{"formula": "CuZnAs", "sg": "P63mc", "xc": "DFT-r2SCAN", "ΔHf [eV per atom]": -0.11}
{"formula": "Nb2Te", "sg": "C2/m", "xc": "DFT-r2SCAN", "ΔHf [eV per atom]": -0.33}
{"formula": "Cu2ScF8", "sg": "C2/m", "xc": "DFT-r2SCAN", "ΔHf [eV per atom]": -2.61}
{"formula": "Cs3Cd2PuBr9", "sg": "P-3m1", "xc": "r2SCAN+U", "ΔHf [eV per atom]": -1.66}
{"formula": "Na6AlF12", "sg": "R-3", "xc": "DFT-r2SCAN", "ΔHf [eV per atom]": -2.70}
{"formula": "CsCo2PuBr8", "sg": "R-3", "xc": "r2SCAN+U", "ΔHf [eV per atom]": -1.32}
{"formula": "Cs2NaTlSb2", "sg": "Ibam", "xc": "r2SCAN+rVV10", "ΔHf [eV per atom]": -0.54}
{"formula": "Na2InGaBr4", "sg": "P2/m", "xc": "r2SCAN+rVV10", "ΔHf [eV per atom]": -1.16}
{"formula": "Li2TlAsBr6", "sg": "R-3", "xc": "r2SCAN+rVV10", "ΔHf [eV per atom]": -1.04}
{"formula": "MgZn2Al2", "sg": "I4/mmm", "xc": "DFT-r2SCAN", "ΔHf [eV per atom]": -0.02}
{"formula": "Ca2PdCuN", "sg": "P4/mmm", "xc": "DFT-r2SCAN", "ΔHf [eV per atom]": -0.61}
{"formula": "Pd2Sn3", "sg": "P63/mmc", "xc": "DFT-r2SCAN", "ΔHf [eV per atom]": -0.40}